Compound & Symmetry & System & Method & Remark & Result & experiment \\
\hline
L10 AuPd & P4/mmm & Li_Pd defect, 1 out of 16 & PBEsol & - & substitution energy -1.25 eV & - \\
Co2RuNi2Si10 & Imm2 & - & optB88-vdW & doubtful: it includes the strain energy of another functional's geometry & formation energy -0.31 eV/atom & - \\
YLu3O6 & Cm & - & MACE-MPA-0 (machine-learned potential) & - & formation energy -3.74 eV/atom & - \\
CdZn2Mg3S3Se3 & P31m & - & PBE+D3(BJ) & - & volume 23.4 Å³/atom & - \\
BiInBa2(110) surface & Amm2 & film 5.4 angstroms in thickness & PET-OMAD-S (machine-learned potential) & - & surface energy 0.37 J/m2 & - \\
CdPb2As2(100) surface & Cmc21 & film 4.5 angstroms in thickness & PBE & - & ionization energy 3.93 eV & - \\
GaIn5As5Sb & P3m1 & - & PBEsol & - & lattice constant a 4.293 Å; lattice constant c 21.28 Å & - \\
TiCrO4 & Cmmm & - & PBEsol & - & density of states within about 0.2 eV of the Fermi level 0.303 states/eV per atom; spin polarisation near the Fermi level 100 %; largest spin moment on one atom 1.685 μB & - \\
ordered Sn0.4Ge0.6Se0.4Te0.6 & Cm & - & revTPSS & - & theoretical band gap 0.00 eV & - \\
ordered PbGe0.5Si4.5C6 & P3m1 & - & HSE06 & - & theoretical band gap 2.62 eV & - \\
InAg(11-20) surface & P3m1 & film 8.2 angstroms in thickness & PET-MAD-S 1.6 (machine-learned potential) & - & surface energy 0.51 J/m2 & - \\
GaAl2NP2(11-20) surface & P3m1 & film 3.6 angstroms in thickness & HSE03 & - & theoretical band gap 2.43 eV & - \\
TiNbO4(100) surface & Cmmm & film 6.7 angstroms in thickness & PBE & - & work function 4.65 eV & - \\
W9Ge6Si10Sb2 & C2/m & long dopant–dopant distance & PBEsol & - & density of states within about 0.4 eV of the Fermi level 0.248 states/eV per atom & - \\
AlCuNBr & I212121 & neutral Li_i defect, (001) biaxial strain ε = +1.6% (indexed on the ordered crystal's axes), 32 atoms per cell, elemental reference states & PET-OMat-S+D3(BJ) (machine-learned potential) & - & formation energy -0.49 eV & - \\
Ga3PAsSb & P3m1 & - & PBE & - & density of states within about 0.4 eV of the Fermi level 0.038 states/eV per atom & - \\
ZnCo2Fe(110) surface & P4/mmm & film 6.1 angstroms in thickness & PBE & - & density of states within about 0.2 eV of the Fermi level 1.003 states/eV per atom; spin polarisation near the Fermi level -67.58 %; largest spin moment on one atom 2.779 μB & - \\
InCu2ScO4 & P2/m & neutral In_Cu defect (site 2 of 2), 32 atoms per supercell & PBE & - & mean outward shift of the defect site's first shell of neighbours 0.111 Å; largest shift of a host atom 0.303 Å & - \\
ordered TaAs0.5P0.5(010) surface & Imm2 & film 5.1 angstroms in thickness & LDA & - & density of states within about 0.2 eV of the Fermi level 0.788 states/eV per atom & - \\
SnAlMo2Ti4 & R-3m & neutral Al_Sn defect, 32 atoms per supercell & WC & - & density of states within about 0.4 eV of the Fermi level 0.640 states/eV per atom & - \\
AgBaAs(11-20) surface & P63/mmc & film 9.1 angstroms in thickness & HSE06+D3(BJ) & - & electron affinity 2.66 eV & - \\
YInN2 & R-3m & neutral Y vacancy, 28-atom cell, from the pure elements & PBEsol & - & formation energy 8.63 eV & - \\
FeSr2H6(111) surface & Fm-3m & film 17.2 angstroms in thickness & TPSS & doubtful & ionization energy 2.37 eV & - \\
ordered MoS0.75Se1.25 & P3m1 & neutral S_i defect, supercell size: 36 atoms, reference: pure elements & r2SCAN+D3(BJ) & - & formation energy 1.42 eV & - \\
SrCu2Ga & R-3m & (11-20) surface, 6.3 Å film & PET-MAD-S 1.6 (machine-learned potential) & - & surface energy 1.07 J/m2 & - \\
Ta2O5(010) surface & Pmmn & film 19.5 angstroms in thickness & PBEsol & - & electron affinity 4.75 eV & Ta2O5 (phase not stated): electron affinity = 3.3 eV \\
tr6-CaSi2 & - & Sr_Ca defect, 1 out of 8 & SCAN & doubtful: it includes the strain energy of another functional's geometry & substitution energy 0.15 eV & - \\
SiO2 & P21 & - & AM05 & - & theoretical widest gap near the Fermi level 6.048 eV; theoretical gap between filled and empty levels 6.048 eV & SiO2 (amorphous, fused silica): band gap = 8.9 eV \\
ordered PbSn0.5Si0.5Cl6 & C2 & - & optB88-vdW & - & formation energy -1.28 eV/atom & - \\
TiZrHfS6 & R3 & two-dimensional crystal, 1 ML & PET-MAD-S 1.6+D3(BJ) (machine-learned potential) & - & cleavage energy 0.38 J/m2 & - \\
BaSr3Zr4O12 & Im-3m & - & PBE & - & formation energy -3.25 eV/atom & - \\
FeAlCo2 & P4/mmm & - & PET-OMat-S (machine-learned potential) & - & energy of mixing from CoFe and CoAl in the Pm-3m structure 7.434 meV/atom & - \\